First-principles data

Task: estimate the r²SCAN result for (V_O + H) near the interface of GaN(1-100) with overlying SiO2 (0.7 Å from interface 1 on the amorphous SiO2 side) (remark: one site in one model; not checked against measurements).
Answer: H passivation (binding) energy vs. interstitial H at 4.6 Å depth in amorphous SiO2, E_F − E_V = 0 in GaN, positive if bound -0.32 eV, H binding energy (positive if bound) relative to interstitial H 4.6 Å into amorphous SiO2, Fermi level at mid-gap of GaN 0.34 eV and H binding energy, E_F at the bottom of the GaN conduction band, reference interstitial H 4.6 Å into amorphous SiO2, positive when bound 0.34 eV